Computed values

Calculations on tetragonal I6KPb2Rb in P4/mmm with MACE-MPA-0 (machine-learned potential) yield a formation energy of -1.1 eV/atom.
Calculations on tetragonal MoRu in P4/mmm with SevenNet-l3i5 (machine-learned potential) yield a formation energy of 0.1 eV/atom.
With DFT (PBEsol), we obtain for MnFePtCo9 in P3m1 a formation energy of 0.0 eV/atom.
With MACE-MPA-0 (machine-learned potential), we obtain for hexagonal Cu2La in P6/mmm a formation energy of -0.2 eV/atom.
Calculations on CsCl-type HgMn in Pm-3m with DFT (PBE) yield a formation energy of 0.3 eV/atom. Measurements on it find a formation enthalpy of -1 kcal/mol.
With r²SCAN+D3(BJ), we obtain for orthorhombic CGeSn4 in Imm2 (remark: doubtful: it includes the strain energy of another functional's geometry) a formation energy of 0.5 eV/atom.
Calculations on tetragonal BaO2STi in P4/mmm with RPBE yield a formation energy of -2.4 eV/atom.
With r²SCAN+D3(BJ), we obtain for trigonal AlGaIn2N4 in P3m1 (remark: doubtful: it includes the strain energy of another functional's geometry) a formation energy of -0.6 eV/atom.
With DFT (PBEsol), we obtain for tetragonal Ba2O6PbSn in P4/mmm a formation energy of -2.0 eV/atom.
With DFT (PBE), we obtain for cubic GeSn3Te4 in Pm-3m a formation energy of -0.2 eV/atom.
Calculations on tetragonal Al6Ni2PtRh3 in P4mm with r2SCAN meta-GGA yield a formation energy of -1.0 eV/atom.
Calculations on orthorhombic Ca2IrO4 in Cmce with MACE-MPA-0 (machine-learned potential) yield a formation energy of -2.1 eV/atom.